HNaO6V2 (R3) by PET-MAD-S 1.6 (machine-learned potential) -> average volume per atom 10.8 Å³/atom
rock-salt SrTe (Fm-3m), -0.8% (001) biaxial strain by MACE-MPA-0 (machine-learned potential) (remark: without LO-TO splitting) -> highest Γ-point phonon frequency 116 cm-1